DFT results

| Crystal | Space group | Theory | Shortest distance from In to its first shell of neighbours [Å] | Longest distance from In to its first shell of neighbours [Å] |
|---|---|---|---|---|
| monoclinic InSbTe4 | #12 | PBEsol | 2.991 | 3.037 |
| monoclinic ordered Al0.5In0.5SiS3 | #8 | r²SCAN+D3(BJ) | 2.649 | 2.900 |
| Rb2KInBr4 | P2/m | r2SCAN | 3.344 | 3.351 |